At the ωB97X-D3(BJ) level, the transition state of the gas-phase silylation Ni(Me-amd)2 + Si2H6 → Ni(Me-amd)(SiH3) + SiH3N(C(CH3)(NCH3))(CH3) (singlet path, step 1 of 2; Me-amd: N,N'-dimethylacetamidinate) (remark: spin-contaminated) shows a d(Si–N) for the bond formed by the reaction of 2.63 Å and a Si-N MBO (bond formed on reaction) of 0.09. According to DFT-r2SCAN, N migration by the interstitial mechanism in Mo3Si (Pm-3n) (remark: not checked against measurements) has an Em (3D diffusion, without ZPE) of 0.75 eV and a migration energy for three-dimensional diffusion including zero-point energy of 0.72 eV. According to r²SCAN+rVV10, one N2 molecule in amorphous Al3O3N (at one cell's lowest site, centred 2.15 Å from the nearest atom of the undisturbed glass, closest contact N to Al 2.36 Å) (remark: not checked against measurements; a learned potential made the glass; for the intact gas, which may also react with the glass) has an incorporation energy E_inc (free-gas reference, negative means bound) of 2.07 eV and an E_sol(with ZPE) − E_sol(without ZPE) of 0.08 eV. At the HSE06 on r²SCAN geometries level, a Ga atom (neighbours O at 1.84, 1.86, 1.86 and 1.86 Å; nearest metal Ga at 2.75 Å; 4.21 Å from the defect) at an O vacancy with one H 2.3 Å away (charge 0; as H on metal; the missing O was bonded to 3 Ga; the metals nearest to the vacant site are Ga at 1.6 Å, Ga at 1.7 Å, Ga at 1.9 Å, Zn at 3.2 Å and Ga at 3.3 Å) in amorphous GaZnO_x (Ga/Zn = 5/1) (remark: not checked against measurements; a learned potential made the glass; this method's Ga and In couplings were 30 to 70% too small in two measured radicals; the isotropic part lacks core polarization; this form is never the stable one in HSE06) shows an isotropic ⁶⁹Ga hyperfine interaction A_iso of 62.6 MHz, a principal value of A(⁶⁹Ga) with the smallest magnitude of 60.4 MHz, a ⁶⁹Ga hyperfine tensor eigenvalue of second-largest magnitude of 60.5 MHz and a ⁶⁹Ga hyperfine coupling Azz (largest-magnitude principal value) of 67.0 MHz. According to DFT-r2SCAN, Pd substituting for Mo in amorphous Mo2C (mean value over the sites sampled) (remark: a learned potential made the glass) has a QTAIM charge of Pd of -0.53 e, a Bader atomic volume of Pd of 15.9 Å3, an atomic magnetic moment of Pd of 0 Bohr magnetons and a nearest-neighbor distance of Pd of 2.25 Å. According to DFT-HSE06, Ge substituting for Zr adjacent to Si substituting for Zr (Ge_Zr–Si_Zr) in m-zirconium(IV) oxide (charge +1, spin 1/2, about C1 symmetry, nucleus: Zr with 7 O at 2.00 to 2.44 Å, 2.12 Å from the atom with the most spin) (remark: the isotropic part is numerically unsure by about 3 MHz; the isotropic part lacks core polarization) has an isotropic hyperfine parameter a for zirconium-91 of 12.7 MHz. According to r²SCAN on r²SCAN+rVV10 geometries, a Hf atom (bonded to 4 Cl, and to O and F of the surface) of intact adsorbed HfCl4 on wurtzite ZnO(10-10) bearing 11.9 F per nm² after fluorination (surface concentration Γ = 0.75 nm⁻²) (remark: the surface is metastable, as it has a lower form; at best metastable, as a reacted form is lower; a bond of the surface opens) has a Bader effective charge of hafnium in the ground state of 2.51 e, a final-state partial charge on Hf from Bader analysis, including the charge of the core hole of 2.54 e and an increase in the adsorbate's Bader electron population with the core hole (an overestimate of the charge transfer) of 0.37. According to harmonic transition-state theory on RPBE//rev-vdW-DF2, the reaction CH3CH2C* → CH3CHC* + H* on Si/Ti-terminated Ti5Si3(0001) (remark: the program warned about an electronic state; the barrier may be too low, as DFT didn't follow the whole path) has a log10(k1/s⁻¹), forward step, T = 200 °C of 5.2, a log10(k1/s⁻¹), forward step, T = 300 °C of 6.6, a log10(k1/s⁻¹), forward step, T = 400 °C of 7.6 and a log10 of the reverse rate coefficient in s⁻¹ per surface site at 300 °C, for unit coverages of the reacting species of 1.0. At the HSE06 on r²SCAN geometries level, an O atom (bonded to 3 Ga at 1.82 to 2.16 Å) in Ga2O3 (amorphous) (quenched structure 5, no defects) (remark: such values missed their lab check; a learned potential made the glass) shows a nuclear quadrupole coupling constant C_Q of ¹⁷O of -5.10 MHz. At the detailed balance with unit sticking on optB88-vdW//rev-vdW-DF2 level, Al(C2H5)2(EtCp) adsorbed on Al/Ru-terminated RuAl(110) (remark: the same calculation in rev-vdW-DF2 missed its lab check on binding energies; an adsorbate's ring lies on the surface, and has nearly left its metal) shows a log10 k_des (s⁻¹) at 200 °C of -11.8, a log10 k_des (s⁻¹) at 300 °C of -5.9 and a log10 k_des (s⁻¹) at 400 °C of -1.8. According to r²SCAN+rVV10//rev-vdW-DF2, the reaction Si2H6* → 2 SiH3* on Si-terminated CoSi2(111) precovered with 3.4 (EtCp) per nm² (1.49 nm² cell) (remark: the same calculation in rev-vdW-DF2 missed its lab check on clean surfaces' barriers; the layer has a lower arrangement that the search missed; DFT didn't follow the whole path; the clean surface's cell may differ in width) has a transition-state destabilization relative to the clean surface, both energies referenced to the gas (positive = less stable) of 1.37 eV. According to HSE06 ΔSCF on r²SCAN geometries, Sc on Ti's site in rutile TiO2 (P42/mnm) (charge -1, atom: O with 2 Ti at 1.90 to 1.91 Å and 1 Sc at 2.07 Å, 2.1 Å from the defect) (remark: such values missed their lab check) has a ΔEB(O 1s) relative to the perfect crystal of -0.16 eV. According to DD-PBE0, a single O2 molecule in an interstitial position in amorphous 1:2 Ga-Zn oxide (void-adjacent site average, EF = E_CBM, vs. O2(g)) (remark: a learned potential made the glass; not checked against measurements, and a related check on crystals missed; without dispersion) has a formation energy in charge state 0 of 0.50 eV, a formation energy in charge state -1 of -0.74 eV and a formation energy in charge state -2 of -1.92 eV. According to DFT-HSE06, Sc substituting for Zn (Sc_Zn) in cubic zinc monoselenide (atoms exchanged with reservoirs of the pure elements) (remark: a hybrid suits this metal reservoir poorly; not checked against measurements) has a midgap formation energy of -1.65 eV, a stable charge state q at midgap EF of 1 e and a defect formation energy at the valence band maximum (q = +1) of -2.86 eV. According to r²SCAN on HSE06 geometries, Ga on Si's site next to S on O's site in α-quartz SiO2 (P3221) (charge 0, spin 1/2, about C1 symmetry, nucleus: Si with 3 O at 1.59 to 1.60 Å and 1 S at 2.12 Å, 2.12 Å from the atom with the most spin) (remark: the isotropic part lacks core polarization) has an isotropic HFCC of ²⁹Si of 26.2 MHz and an anisotropic part b of the silicon-29 hyperfine interaction (where A∥ = a + 2b) of 0.65 MHz. At the PBEsol on HSE06 geometries level, Ti on Hf's site next to Zr on Hf's site in HfO2 (Pca21) (charge +1, spin 1/2, about C1 symmetry, nucleus: Ti with 7 O at 1.88 to 2.27 Å, part of the defect, 2.15 Å from the atom with the most spin) (remark: transition-metal guests' couplings missed their lab check; a lower, rearranged state exists; much of the isotropic part may be the PAW potential's error; the electron may be partly the host's own; the orbital term is left out, and may be large) shows an A_iso(⁴⁷Ti) of 2.69 MHz.